DFT results

(11-2) BiCuO2 surface in P2_1/m, No. 11, outermost layer BiO, subsurface CuO | r²SCAN+rVV10 | outward displacement of the outermost Bi atoms relative to the slab centre -0.18 Å | outward displacement of the outermost O atoms relative to the slab centre -0.10 Å
BaSbO2Cl in Cmcm, (010) surface, ending in half a plane of Cl over Ba | DFT-r2SCAN | outward displacement of the outermost Cl atoms relative to the slab centre -0.32 Å
(001) CaSb2F8 surface in C2/m, No. 12, outermost layer Sb, subsurface F | r²SCAN+rVV10 | outward displacement of the outermost Sb atoms relative to the slab centre -0.06 Å
(10-10) CaPdPb surface in P-62m, No. 189, outermost layer a half layer of CaPdPb, subsurface Pb | DFT-r2SCAN | outward displacement of the outermost Pd atoms relative to the slab centre -0.31 Å | outward displacement of the outermost Ca atoms relative to the slab centre -0.31 Å | outward displacement of the outermost Pb atoms relative to the slab centre 0.02 Å
NaMgAs in P4/nmm, (100) surface, ending in NaMgAs over NaMgAs | DFT-r2SCAN | outward displacement of the outermost Na atoms relative to the slab centre -0.30 Å | outward displacement of the outermost Mg atoms relative to the slab centre -0.04 Å | outward displacement of the outermost As atoms relative to the slab centre -0.06 Å
(114) Sr3Au4Si4 surface in Immm, No. 71, outermost layer Si, subsurface Si and SrAu | DFT-r2SCAN | outward displacement of the outermost Si atoms relative to the slab centre -0.07 Å
thallium iodide (TlI) in Cmcm, No. 63, (010) slab, outermost layer Tl, subsurface I | r²SCAN+rVV10 | outward displacement of the outermost Tl atoms relative to the slab centre -0.07 Å
(010) Ba2Cu2HfSe5 surface in C2/m, No. 12, outermost layer Ba2Cu2HfSe5, subsurface Ba2Cu2HfSe5 | r²SCAN+rVV10 | outward displacement of the outermost Ba atoms relative to the slab centre -0.01 Å | outward displacement of the outermost Cu atoms relative to the slab centre -0.49 Å | outward displacement of the outermost Hf atoms relative to the slab centre -0.73 Å
C13H14Cl2N2Pb in P21/m, (10-1) surface, ending in Pb over 2 H | r²SCAN+rVV10 | outward displacement of the outermost Pb atoms relative to the slab centre 0.03 Å
γ-Cu3Sn in Fm-3m, (111) surface, ending in half a plane of Sn over Cu | DFT-r2SCAN | outward displacement of the outermost Sn atoms relative to the slab centre -0.11 Å
(110) Ca5Zn3 surface in I4/mcm, No. 140, outermost layer a half layer of Ca2Zn2, subsurface 2 Ca | DFT-r2SCAN | outward displacement of the outermost Zn atoms relative to the slab centre -0.42 Å | outward displacement of the outermost Ca atoms relative to the slab centre 0.09 Å
(101) Ti2Si surface in I4/mcm, No. 140, outermost layer Ti, subsurface Si | DFT-r2SCAN | outward displacement of the outermost Ti atoms relative to the slab centre -0.15 Å
(001) FeB-type EuCu surface, outermost layer Cu, subsurface Eu | DFT-r2SCAN | outward displacement of the outermost Cu atoms relative to the slab centre -0.34 Å
(10-11) CaIn2P2 surface in P6_3/mmc, No. 194, outermost layer a half layer of CaIn2, subsurface In | DFT-r2SCAN | outward displacement of the outermost In atoms relative to the slab centre -0.46 Å | outward displacement of the outermost Ca atoms relative to the slab centre -0.26 Å
rubidium tetrathiomolybdate (Rb2MoS4) in Pnma, No. 62, (101) slab, outermost layer 2 S, subsurface Rb | r²SCAN+rVV10 | outward displacement of the outermost S atoms relative to the slab centre -0.05 Å
(103) CaB2C2 surface in I4/mcm, No. 140, outermost layer BC, subsurface Ca | DFT-r2SCAN | outward displacement of the outermost C atoms relative to the slab centre -0.20 Å | outward displacement of the outermost B atoms relative to the slab centre -0.13 Å
(011) Sr3Al2Si2 surface in Immm, No. 71, outermost layer a half layer of Sr, subsurface Sr and Si | DFT-r2SCAN | outward displacement of the outermost Sr atoms relative to the slab centre -0.17 Å
silver lanthanum tungstate (LaAgW2O8) in C2/m, No. 12, (11-1) slab, outermost layer O, subsurface O | DFT-r2SCAN | outward displacement of the outermost O atoms relative to the slab centre 0.12 Å
(100) ScV2Ga4 surface in I4/mmm, No. 139, outermost layer 2 Ga, subsurface ScV2 | DFT-r2SCAN | outward displacement of the outermost Ga atoms relative to the slab centre -0.01 Å
(100) SrSb2 surface in P2_1/m, No. 11, outermost layer Sr, subsurface Sb | r²SCAN+rVV10 | outward displacement of the outermost Sr atoms relative to the slab centre -0.37 Å
Ti2Ir in I4/mmm, (001) surface, ending in Ti over Ir | DFT-r2SCAN | outward displacement of the outermost Ti atoms relative to the slab centre -0.06 Å
(60-1) CuMg4O5 surface in C2/m, No. 12, outermost layer CuMg4O5, subsurface CuMg4O5 | DFT-r2SCAN | outward displacement of the outermost O atoms relative to the slab centre 0.05 Å | outward displacement of the outermost Mg atoms relative to the slab centre -0.01 Å | outward displacement of the outermost Cu atoms relative to the slab centre 0.09 Å
(001) BaRh2Ge4S6 surface in Pbca, No. 61, outermost layer GeS, subsurface Ge | DFT-r2SCAN | outward displacement of the outermost Ge atoms relative to the slab centre 0.02 Å | outward displacement of the outermost S atoms relative to the slab centre -0.11 Å
(0001) Sc2AsSe surface in R-3m, No. 166, outermost layer a half layer of Se, subsurface Sc | DFT-r2SCAN | outward displacement of the outermost Se atoms relative to the slab centre -0.07 Å
(0001) Sr2CaBi2 surface in P-3m1, No. 164, outermost layer Sr, subsurface Bi | r²SCAN+rVV10 | outward displacement of the outermost Sr atoms relative to the slab centre -0.12 Å
(201) Sc4GeTe3 surface in Cmmm, No. 65, outermost layer Sc, subsurface Sc2GeTe3 | DFT-r2SCAN | outward displacement of the outermost Sc atoms relative to the slab centre -0.39 Å
(10-10) MgZn2-type BaMg2 surface, outermost layer Ba2Mg, subsurface 2 Mg | DFT-r2SCAN | outward displacement of the outermost Mg atoms relative to the slab centre -0.14 Å | outward displacement of the outermost Ba atoms relative to the slab centre 0.04 Å
(10-11) Hf8C4N surface in R-3m, No. 166, outermost layer a half layer of C, subsurface 4 Hf | DFT-r2SCAN | outward displacement of the outermost C atoms relative to the slab centre -0.29 Å
Mg2V2O7 in P-1, (001) surface, ending in O over O, Mg and V | DFT-r2SCAN | outward displacement of the outermost O atoms relative to the slab centre 0.08 Å
(10-2) AgSnF5 surface in C2/c, No. 15, outermost layer F, subsurface AgSnF3 | DFT-r2SCAN | outward displacement of the outermost F atoms relative to the slab centre -0.14 Å
(10-110) TlTbSe2 surface in R-3m, No. 166, outermost layer Se, subsurface TlTb | r²SCAN+rVV10 | outward displacement of the outermost Se atoms relative to the slab centre -0.08 Å
(10-10) Co2Al2Si surface in P-3m1, No. 164, outermost layer a half layer of Si, subsurface CoAl | DFT-r2SCAN | outward displacement of the outermost Si atoms relative to the slab centre -0.20 Å